Simulation summary

[r2SCAN+SOC] Mg3Y3PtPd2 (P-62m), (10-10) surface, 12.6 Å film: DOS within ~0.2 eV of EF = 0.784 states/eV per atom
[HSE06 hybrid DFT] trigonal CoPt₂Ni₃ (P3m1), (112̄0) slab, thickness t = 3.9 Å: theoretical band gap = 0.00 eV
[optB88-vdW] tetragonal Sc₂HfIr₉ (P4/mmm): DOS within ~0.4 eV of EF = 0.887 states/eV per atom
[HSE06 hybrid DFT] trigonal CoPd₄Ni₃ (P3m1), (112̄0) slab, thickness t = 3.9 Å: DOS within ~0.2 eV of EF = 0.174 states/eV per atom, spin polarisation near the Fermi level = -5.35 %, largest single-site spin moment (m_max) = 2.313 μB
[HSE06 hybrid DFT] InCrS₃, freestanding sheet: theoretical largest gap near EF = 2.192 eV, theoretical HOMO-LUMO energy gap ΔEHL = 2.192 eV, largest single-site spin moment (m_max) = 3.100 μB
[r2SCAN meta-GGA] NbNiGe (Pnma), (100) surface, 6.2 Å film: E_vac − EF = 4.77 eV
[DFT (PBEsol)] triclinic Ga₂Al₂N₃As (P1), arsenic-site silicon (Si_As) (next to 1 Al and 3 Ga), 1/4 substitution: substitution energy = 0.63 eV
[DFT (PBEsol)] IrO2 (P42/mnm), Mn substituting for Ir, 1 in 8: DOS within ~0.4 eV of EF = 0.476 states/eV per atom, spin polarisation near the Fermi level = -0.60 %, net spin magnetisation per cell = 2.097 μB, largest single-site spin moment (m_max) = 2.236 μB